Computed values

| Formula | Case | Functional | Remark | Lower limit of log10 of the uptake rate on Cu(111) over that on Ta2O5 (150 °C) | Lower limit of log10 of the uptake rate on Cu(111) over that on Ta2O5 (250 °C) | Lower limit of log10 of the uptake rate on Cu(111) over that on Ta2O5 (350 °C) | Upper limit of log10 of the uptake rate on Cu(111) over that on Ta2O5 (150 °C) | Upper limit of log10 of the uptake rate on Cu(111) over that on Ta2O5 (250 °C) | Upper limit of log10 of the uptake rate on Cu(111) over that on Ta2O5 (350 °C) |
|---|---|---|---|---|---|---|---|---|---|
| clean copper (111) versus OH-terminated amorphous Ta2O5 (4.7 OH/nm²) | initial uptake of (cyclopentadienyl)trimethoxohafnium with no inhibitor, P_prec = 10 Pa | transition-state theory on rev-vdW-DF2//r²SCAN+rVV10 (no better than guessing on published processes) | this method missed its lab check on sticking probabilities; first steps on ideal surfaces, not a film's selectivity; one patch of a glass that a learned potential made; the limits are for a further step that takes 1 s or no time; the slab has a lower form; this approach missed its lab check on selectivity | -7.9 | -10.0 | -11.2 | -6.7 | -7.0 | -6.9 |